CoRh5Mg2B2 (P4/mbm), V_{Co}[0], 40-atom cell, chemical potentials of the pure elements / MACE-MPA-0 (machine-learned potential) / formation energy: 0.62 eV